Calculated properties

## F on O's site in amorphous InGaZnO4 of low density (5.24 g/cm³), at an O site originally bonded to Ga at 1.87 Å, In at 2.11 Å, In at 2.15 Å
r²SCAN results
remark: a learned potential made the glass; not checked against measurements; one site in one model; it settled at another place or with other bonds
Fermi level, counted upwards from the conduction band minimum, at which the ion takes two electrons and parts into a neutral O vacancy and a distant ion (charge +1): 0.38 eV

## Cl on O's site in amorphous In-Zn oxide (In:Zn = 1:2), at an O site originally bonded to Zn at 1.96 Å, Zn at 2.03 Å, In at 2.06 Å, In at 2.46 Å
HSE06 (relaxed in HSE06) results
remark: a learned potential made the glass; not checked against measurements; one site in one model; includes a lasting rearrangement of the glass
Fermi level, counted upwards from the conduction band minimum, at which the ion takes two electrons and parts into a neutral O vacancy and a distant ion (charge +1): 0.52 eV